Ba₁₆O₁₇ (I4/mmm) by r²SCAN -> formation energy -2.69 eV/atom